Calculated properties

Compound, Space group, Case, Method, Result
InGaZnO4 (IGZO), "R3m, no. 160", (0001) in-plane biaxial strain of +2.4%, DFT (PBEsol), wavenumber of the lowest-lying optical phonon at the Brillouin zone centre (negative if imaginary) 88.38 cm-1
rock-salt SnTe, Fm-3m, +1.5% biaxial strain in the (001) plane, r2SCAN meta-GGA, strain energy per atom 5.496 meV per atom; half-trace of the in-plane stress tensor (compression negative) 1.760 GPa
SnZnSSe, "P4/mmm, no. 123", -, PET-OMat-S (machine-learned potential), wavenumber of the lowest-lying optical phonon at the Brillouin zone centre (negative if imaginary) -104.8 cm-1
AgCo, P-6m2, on the lattice of RhCo, SCAN, D(E) averaged from about 0.2 eV below to about 0.2 eV above EF 0.528 states/eV per atom; Fermi velocity averaged over the Fermi surface 5.412 10⁵ m/s; DOS spin polarization near EF -52.05 %; maximum atom-resolved spin moment 1.836 μ_B